Calculated properties

With r2SCAN+rVV10, we obtain for the band of the Si-O stretch of OH bonded to Al and Si (one mode per cell) at the reacting site before the step Al-O-H* + HfCl4 → Al-O-HfCl3* + HCl (earlier: AlMe3 monomer binds at O-H and loses Me as CH4, then H2O replaces the grafted group's Me with OH, releasing CH4 (twice)) on α-cristobalite SiO2(101) with 4.9 single silanols per nm² (1.6 nm² cell) (remark: not checked against measurements; less sure, as it couples to atoms that were held) a per-cell infrared absorption intensity for light polarized normal to the surface of 7.9 km/mol.
With PBEsol, we obtain for the band of the skeletal bend at C bonded to three C and N (mixed with the motion of the slab's own bonds; the lower in wavenumber of 2 such; 3 modes per cell) at the reacting site after the step Si-H* + Mo(NtBu)2(NMe2)2 → Si-Mo(NtBu)2(NMe2)* + HNMe2 on hydrogen-terminated silicon (100)-(2×1) with one hydrogen atom at each end of every dimer (1.2 nm² cell) (remark: not checked against measurements; the product may have lower forms) a per-cell infrared absorption intensity for light polarized normal to the surface of 0.3 km/mol.
With PBEsol, we obtain for the band of the scissor of NH2 bonded to Si (2 modes per cell) at the reacting site after the step N-H* + SiPh(OMe)3 → N-SiPh(OMe)2* + MeOH on β-Si3N4(0001) with 6.0 NH2 and 6.0 NH per nm² (1.5 nm² cell) (remark: not checked against measurements; the product may have lower forms; rough, from few k-points) an IR intensity per cell summed over both in-plane directions of 11 km/mol.
Calculations on the band of the O-C stretch of CH3 bonded to O (one mode per cell) at the reacting site after the step MeOH → OMe* + H* (MeOH dissociates at a bond to H) on Ru(0001) with a (2×2) O adlayer at quarter-monolayer coverage in hcp hollows (1.0 nm² cell) with r2SCAN+rVV10 (remark: not checked against measurements; the product may have lower forms) yield a per-cell infrared absorption intensity for light polarized normal to the surface of 62 km/mol.
Calculations on the band of the C-C stretch of CH bonded to two C and Mo (mixed with the bend of CH bonded to two C and Mo; bend of CH bonded to two C and two Mo; the 3rd highest in wavenumber of 3 such; one mode per cell) at the reacting site after the step aniline → NHPh* + H* (aniline dissociates at a bond to H) on clean (110) surface of molybdenum (1.1 nm² cell) with rev-vdW-DF2 (remark: not checked against measurements; the product may have lower forms) yield a per-cell infrared absorption intensity for light polarized normal to the surface of 0.8 km/mol.